Compound  Symmetry  Case  Method  Remark  Result
NaCaTa2N4  R-3m  (0001) surface  r2SCAN meta-GGA  on (0001), next to N and Na  H<sub>2</sub> dissociation barrier starting from the gas-phase molecule at the r2SCAN level 0.25 eV; energy of the H<sub>2</sub> dissociation transition state with the r2SCAN functional 0.25 eV; dissociative chemisorption energy of H<sub>2</sub> with fragments on neighbouring sites at the r²SCAN level -0.33 eV
(0001) HfCdB surface  No. 164  -  r2SCAN meta-GGA  on (0001), next to Hf  H<sub>2</sub> dissociation barrier starting from the gas-phase molecule at the r2SCAN level 0.68 eV; energy of the H<sub>2</sub> dissociation transition state with the r2SCAN functional 0.68 eV
(111) Ba<sub>2</sub>Sr<sub>3</sub>CaSi<sub>2</sub>O<sub>10</sub> surface  No. 65  -  the study of a molecule's splitting in DFT (r²SCAN, on a path from the gas that only a learned potential relaxed)  on the first side of (111)  H<sub>2</sub> dissociation barrier starting from the gas-phase molecule at the r2SCAN level 0 eV
(010) IrPS surface  No. 29  -  r2SCAN meta-GGA  on (010), next to Ir and S  H<sub>2</sub> dissociation barrier starting from the gas-phase molecule at the r2SCAN level 0.61 eV; dissociation barrier of adsorbed H<sub>2</sub> (r2SCAN) 1.09 eV; energy of the H<sub>2</sub> dissociation transition state with the r2SCAN functional 0.61 eV; dissociative chemisorption energy of H<sub>2</sub> with fragments on neighbouring sites at the r²SCAN level 0.06 eV
(001) CsTa13GaBi4 surface  P2/m, #10  -  r2SCAN meta-GGA  on the first side of (001), next to Bi and Cs  H<sub>2</sub> dissociation barrier starting from the gas-phase molecule at the r2SCAN level 1.57 eV; dissociative chemisorption energy of H<sub>2</sub> with fragments on neighbouring sites at the r²SCAN level 0.98 eV; energy of the H<sub>2</sub> dissociation transition state with the r2SCAN functional 1.57 eV
(10-1) RbCr<sub>3</sub>O<sub>5</sub> surface  No. 11  -  r2SCAN meta-GGA  on (10−1), next to Cr and O  H<sub>2</sub> dissociation barrier starting from the gas-phase molecule at the r2SCAN level 0.5 eV; dissociation barrier of adsorbed H<sub>2</sub> (r2SCAN) 0.70 eV; energy of the H<sub>2</sub> dissociation transition state with the r2SCAN functional 0.50 eV; dissociative chemisorption energy of H<sub>2</sub> with fragments on neighbouring sites at the r²SCAN level -0.03 eV
(001) BaTiN2 surface  Pbca, #61  -  r2SCAN meta-GGA  on (001), with the saddle 0.42 eV below the gas  H<sub>2</sub> dissociation barrier starting from the gas-phase molecule at the r2SCAN level 0 eV
(210) Cs<sub>2</sub>Pb<sub>2</sub>O<sub>3</sub> surface  No. 199  -  the study of a molecule's splitting in DFT (r²SCAN, on a path from the gas that only a learned potential relaxed)  on (210)  H<sub>2</sub> dissociation barrier starting from the gas-phase molecule at the r2SCAN level 0 eV